Task: estimate the PBEsol result for ordered Sn0.75Si0.25C (space group P3m1).
Answer: formation energy 0.76 eV per atom